At the ωB97M-V//r2SCAN+rVV10 level, the reaction O-Ga(NMe2)2* + H → O-Ga(NMe2)(NMeCH2)* + H2 (hydrogen abstraction by a radical; following O-H* + Ga(NMe2)3 → O-Ga(NMe2)2* + HNMe2; the grafted Ga is bonded to one O and one OH of the surface) on α-cristobalite SiO$_2$(101) terminated by 4.9 non-geminal single silanol groups per nm² (1.63 nm² cell) (remark: not checked against measurements; includes a rearrangement after desorption) shows an E$_a$,overall incl. desorption (largest energy increase from any state to a later one) of 0.25 eV.
According to rev-vdW-DF2//r2SCAN+rVV10, the ligand transfer F* + Zn(CH3)2 → CH3* + ZnF(CH3), which hands CH3 to a top Al atom (originally bonded to 2 O and 2 F) on amorphous Al$_2$O$_3$ surface with an F coverage of 7.2 nm⁻² (1.11 nm² cell) (remark: r2SCAN+rVV10 missed its lab check on barriers; a more strongly bound state lies off this path; one patch of a glass that a learned potential made; the surface is metastable, as it has a lower form) has an E$_a$,overall (largest rise from any state to a later one, incl. desorption) of 1.42 eV.
According to BEEF-vdW on rescaled rev-vdW-DF2 geometries, the outward B diffusion step at the RuAl(110) surface terminated by Al and Ru (1.3 B atoms/nm², from its most stable site 2.15 to 4.3 Å deep to that up to 2.15 Å deep) (remark: not checked against measurements) has a ZPE-uncorrected overall barrier of 0.91 eV.
At the RPBE on rescaled rev-vdW-DF2 geometries level, inward diffusion of S at the Si-terminated MnP-type RhSi(011) surface (axes b < a < c, 1.3 S atoms/nm², from its most stable site on the surface to that up to 2.15 Å deep) (remark: not checked against measurements; the saddle leads to a state with a displaced host atom) shows a ZPE-uncorrected overall barrier of 3.84 eV.
According to r2SCAN+rVV10 on rescaled rev-vdW-DF2 geometries, outward H diffusion at Mo(111) (1.9 H atoms/nm², from its most stable site up to 2.15 Å deep to that on the surface) (remark: the same calculation in rev-vdW-DF2 missed its lab check; run without spin, though it may be magnetic) has a ZPE-uncorrected overall barrier of 0.39 eV.
According to r2SCAN+rVV10 on rescaled rev-vdW-DF2 geometries, inward diffusion of O at the Pd(111) surface (the most weakly bound atom of an adsorbed layer of 5.0 O atoms/nm² (3 per cell), with the others left on the surface, from its most stable site up to 2.15 Å deep to that 2.15 to 4.3 Å deep) (remark: not checked against measurements) has a ZPE-uncorrected overall barrier of 1.78 eV.
According to HSE06-D3(BJ)//r2SCAN+rVV10, the etch step (*Si)2(*SiH)GeH → the surface without it + GeH2(g) (GeH2 leaving, with its neighbour's H) on (2×1) Si$_{0.5}$Ge$_{0.5}$(100) with one hydrogen atom chemisorbed on each atom of the surface dimers (at the Ge that starts bonded to H at 1.54, Si at 2.40, Si at 2.41 and Si at 2.44 Å, whose 2.41 Å bond breaks, whose 2.40 Å bond breaks, whose 2.44 Å bond breaks, 1.22 nm² cell) (remark: r2SCAN+rVV10 missed its lab check on barriers; for the first to leave a perfect terrace; one random arrangement of the alloy; other bonds change too; the products lie above the transition state; the saddle covers only part of the step) has an effective activation energy E$_a$,eff (largest rise from any state to any subsequent state, desorption included) of 5.97 eV.
At the rev-vdW-DF2//r2SCAN+rVV10 level, the ligand transfer F* + CCl4 → Cl* + CFCl3, which hands Cl to a top Hf atom (originally bonded to 5 F and 3 O) on surface-fluorinated monoclinic HfO$_2$(-111) (F coverage: 18.3 atoms/nm²) (1.31 nm² cell) (remark: r2SCAN+rVV10 missed its lab check on barriers; a lower path may exist; other bonds change too; the product has a lower form; the starting site has a lower form; the surface is metastable, as it has a lower form) shows an E$_a$,overall (largest rise from any state to a later one, incl. desorption) of 1.44 eV.
At the r2SCAN+rVV10 on rescaled rev-vdW-DF2 geometries level, outward H diffusion at the Si/Ti-terminated (131) facet of C54-TiSi$_2$ (axes a < b < c, 1.4 H atoms/nm², from its most stable site up to 2.15 Å deep to that on the surface) (remark: not checked against measurements) shows a ZPE-uncorrected overall barrier of 0.21 eV.
According to HSE06-D3(BJ)//r2SCAN+rVV10, the ligand transfer F* + AlCl(CH3)2 → CH3* + AlFCl(CH3), which hands CH3 to a top Sc atom (originally bonded to 5 F; already with 1 CH3 in place of as many F) on fivefold-coordinated site on ScF$_3$(100) (1.62 nm² cell) (remark: r2SCAN+rVV10 missed its lab check on barriers; a higher saddle may lie on the way; a lower path may exist; other bonds change too; the product has a lower form) has an E$_a$,overall (largest rise from any state to a later one, incl. desorption) of 3.96 eV.
According to rev-vdW-DF2, F diffusion into the Si/Ti-terminated Ti$_5$Si$_3$(0001) surface (the most weakly bound atom of an adsorbed layer of 10.4 F atoms/nm² (5 per cell), with the others left on the surface, from its most stable site on the surface to that up to 2.15 Å deep) (remark: not checked against measurements; metastable, as a structure with one of the layer's atoms under the surface lies lower) has a ZPE-uncorrected overall barrier of 1.11 eV, a zero-point energy correction to the barrier of -0.02 eV and a pre-exponential factor at 300 °C of 4.3e+12 s⁻¹.
At the ωB97M-V//r2SCAN+rVV10 level, the ligand transfer F* + SiCl3(CH3) → Cl* + SiFCl2(CH3), which hands Cl to a top Mg atom (originally bonded to 5 F) on (110)-oriented MgF$_2$ surface (1.58 nm² cell) (remark: r2SCAN+rVV10 missed its lab check on barriers; a more strongly bound state lies off this path) shows an E$_a$,overall (largest rise from any state to a later one, incl. desorption) of 0.82 eV.
At the BEEF-vdW on rescaled rev-vdW-DF2 geometries level, outward diffusion of H at the Mo/Si-terminated tetragonal MoSi2(110) surface (1.9 H atoms/nm², from its most stable site up to 2.15 Å deep to that on the surface) (remark: not checked against measurements) shows a ZPE-uncorrected overall barrier of 0.20 eV.
According to r2SCAN+rVV10, the reaction Si-H* + NiCp2 → Si-Ni(C5H5)* + CpH (ligand exchange on a hydrogen-ended surface) on Si(100)-(2×1), with one H on each dimer atom (1.18 nm² cell) (remark: not checked against measurements; a spin crossing wasn't calculated; includes a rearrangement after desorption; its electronic state is in doubt) has an E$_a$,overall incl. desorption (largest energy increase from any state to a later one) of 0.78 eV.
According to BEEF-vdW on rescaled rev-vdW-DF2 geometries, inward hopping of N at the Rh (100) facet (the most weakly bound atom of an adsorbed layer of 5.2 N atoms/nm² (3 per cell), with the others left on the surface, from its most stable site on the surface to that up to 2.15 Å deep) (remark: not checked against measurements) has a ZPE-uncorrected overall barrier of 1.29 eV.
According to RPBE on rescaled rev-vdW-DF2 geometries, O diffusion into the Si/Ti-terminated TiSi(210) surface (axes b < c < a, the most weakly bound atom of an adsorbed layer of 5.1 O atoms/nm² (5 per cell), with the others left on the surface, from its most stable site on the surface to that up to 2.15 Å deep) (remark: not checked against measurements; the saddle leads to a state with a displaced host atom) has a ZPE-uncorrected overall barrier of 1.94 eV.